Compound & Symmetry & Case & Method & d(C–C) at the defect [Å] \\
\hline
4H-SiC & P6_3mc & silicon–carbon complex (Si_C–C_i), polytype 4H, defect charge 0, local symmetry C1 & RPBE at r²SCAN's lattice & 1.479 \\